{"formula": "Sb8S3", "sg": "No. 166", "xc": "r2SCAN+rVV10", "mean absorption cross section per unit volume of a small sphere in water at wavelengths from 400 to 700 nm [μm² per μm³]": 8.1}
{"formula": "Zr3S", "sg": "No. 63", "case": "wavelength: 633, thickness: 10", "xc": "PBEsol", "mean absorption cross section per unit volume of a small sphere in water at wavelengths from 400 to 700 nm [μm² per μm³]": 13.0, "mean absorption cross section per unit volume of a small sphere in water at wavelengths from 700 to 1350 nm [μm² per μm³]": 3.9, "⟨ε2^inter⟩ (λ = 800–2500 nm)": 45.9}
{"formula": "ScFeGe", "sg": "No. 189", "xc": "r2SCAN", "mean absorption cross section per unit volume of a small sphere in water at wavelengths from 400 to 700 nm [μm² per μm³]": 14.6}
{"formula": "Nd2Zn6Ge3", "sg": "No. 189", "case": "wavelength: 918, thickness: 10", "xc": "r2SCAN", "mean absorption cross section per unit volume of a small sphere in water at wavelengths from 400 to 700 nm [μm² per μm³]": 8.3, "mean absorption cross section per unit volume of a small sphere in water at wavelengths from 700 to 1350 nm [μm² per μm³]": 2.14, "⟨ε2^inter⟩ (λ = 800–2500 nm)": 20.0}
{"formula": "Pt5HgP", "sg": "No. 123", "case": "wavelength: 633, thickness: 10", "xc": "PBEsol", "mean absorption cross section per unit volume of a small sphere in water at wavelengths from 400 to 700 nm [μm² per μm³]": 15.1, "mean absorption cross section per unit volume of a small sphere in water at wavelengths from 700 to 1350 nm [μm² per μm³]": 4.2, "⟨ε2^inter⟩ (λ = 800–2500 nm)": 48.4}
{"formula": "β-Ti3Au", "xc": "r2SCAN", "mean absorption cross section per unit volume of a small sphere in water at wavelengths from 400 to 700 nm [μm² per μm³]": 18.5}
{"formula": "Ni2Co3O8", "sg": "No. 12", "xc": "r2SCAN", "mean absorption cross section per unit volume of a small sphere in water at wavelengths from 400 to 700 nm [μm² per μm³]": 14.1}
{"formula": "Ti4CO5", "sg": "No. 12", "case": "wavelength: 633, thickness: 10", "xc": "PBEsol", "mean absorption cross section per unit volume of a small sphere in water at wavelengths from 400 to 700 nm [μm² per μm³]": 11.4, "mean absorption cross section per unit volume of a small sphere in water at wavelengths from 700 to 1350 nm [μm² per μm³]": 14.9, "⟨ε2^inter⟩ (λ = 800–2500 nm)": 9.4}